In the lab, Ag (Fm-3m) shows a mean surface energy of 1.14 J/m² (crystal-vapour). LDA predicts that the (11-20) surface of hcp Ag (P63/mmc) (5.9 Å film) (remark: doubtful: it includes the strain energy of another functional's geometry) has an E_surf of 1.3 J/m².
GGA-PBEsol predicts that a (11-20)-oriented Bi₂Ni₂TiMg surface (R3m, #160) (d_slab = 8.6 Å) has an E_surf of 1.2 J/m².
Experimentally, Co (Fm-3m) has a mean surface energy of 1.95 J/m² (solid at melting point). optB88-vdW gives a (111)-oriented face-centered cubic cobalt surface (d_slab = 6.1 Å) (remark: doubtful: it includes the strain energy of another functional's geometry) an E_surf of 2.5 J/m².
PBE+D3(BJ) gives a (110)-oriented zinc-blende gallium antimonide surface (d_slab = 8.8 Å) (remark: doubtful: it includes the strain energy of another functional's geometry) an E_surf of 0.6 J/m².
LDA gives a (001)-oriented Sn₂Zn₂Ni₃ surface (C2/m, #12) (d_slab = 14.1 Å) an E_surf of 1.8 J/m².
rSCAN predicts that a (110)-oriented chalcopyrite zinc silicon arsenide surface (I-42d, #122) (d_slab = 7.9 Å) (remark: doubtful: it includes the strain energy of another functional's geometry) has an E_surf of 0.8 J/m².
GGA-PBE predicts that a (100)-oriented MoNb surface (Cmmm, #65) (d_slab = 8.1 Å) has an E_surf of 3.0 J/m².
PET-OMat-S (machine-learned potential) gives a (001)-oriented Cu₂Co surface (I4/mmm, #139) (d_slab = 5.5 Å) an E_surf of 1.6 J/m².
r2SCAN+rVV10 predicts that a (100)-oriented In₄Au surface (C2/m, #12) (d_slab = 12.3 Å) (remark: doubtful: it includes the strain energy of another functional's geometry) has an E_surf of 0.6 J/m².
GGA-PBEsol predicts that the (010) surface of Sc4AlInN6 (C2/m) (9.4 Å film) has an E_surf of 2.7 J/m².
GGA-PBEsol gives the (100) surface of Li2Au5 (C2/m) (9.4 Å film) an E_surf of 0.8 J/m².
GGA-PBEsol predicts that a (11-20)-oriented GaInNAs surface (P3m1, #156) (d_slab = 5.6 Å) has an E_surf of 0.7 J/m².